Formula, Symmetry, Theory, Remark, Result
Ca2La2MgTi3O12, P1, r²SCAN, signs depend on the cell's orientation, linear EO (Pockels) coefficient r41 -3.12 pm/V; linear EO (Pockels) coefficient r21 2.92 pm/V; linear EO (Pockels) coefficient r53 2.83 pm/V; linear EO (Pockels) coefficient r33 2.38 pm/V; linear EO (Pockels) coefficient r23 2.15 pm/V; linear EO (Pockels) coefficient r32 -1.88 pm/V
NbRhSn, F-43m, r²SCAN, signs depend on the cell's orientation, linear EO (Pockels) coefficient r41 -2.43 pm/V
Cu2MoSe4, I-42m, r2SCAN and r2SCAN+rVV10, signs depend on the cell's orientation, linear EO (Pockels) coefficient r41 -4.37 pm/V; linear EO (Pockels) coefficient r63 -3.04 pm/V
RbBe2B2O4(BO3), Pmn21, r²SCAN, signs depend on the cell's orientation, linear EO (Pockels) coefficient r33 -0.62 pm/V; linear EO (Pockels) coefficient r23 0.56 pm/V; linear EO (Pockels) coefficient r42 0.30 pm/V; linear EO (Pockels) coefficient r51 -0.19 pm/V; linear EO (Pockels) coefficient r13 -0.04 pm/V
BaLaZnNbO6, P1, r²SCAN, signs depend on the cell's orientation, linear EO (Pockels) coefficient r33 -8.99 pm/V; linear EO (Pockels) coefficient r62 5.19 pm/V; linear EO (Pockels) coefficient r61 -4.97 pm/V; linear EO (Pockels) coefficient r51 4.94 pm/V; linear EO (Pockels) coefficient r22 4.60 pm/V; linear EO (Pockels) coefficient r43 -3.22 pm/V
CuH₁₀C₁₀P₂O₂I, "C2, No. 5", r2SCAN and r2SCAN+rVV10, signs depend on the cell's orientation, linear EO (Pockels) coefficient r52 -0.38 pm/V; linear EO (Pockels) coefficient r43 0.22 pm/V
Zn3BeO4, Pmn21, r²SCAN, signs depend on the cell's orientation, linear EO (Pockels) coefficient r33 -2.31 pm/V; linear EO (Pockels) coefficient r13 1.40 pm/V; linear EO (Pockels) coefficient r23 1.29 pm/V; linear EO (Pockels) coefficient r42 1.12 pm/V; linear EO (Pockels) coefficient r51 1.07 pm/V
tetracalcium phosphate (Ca₄O(PO₄)₂), -, r²SCAN, signs depend on the cell's orientation, linear EO (Pockels) coefficient r32 0.01 pm/V; linear EO (Pockels) coefficient r52 -0.01 pm/V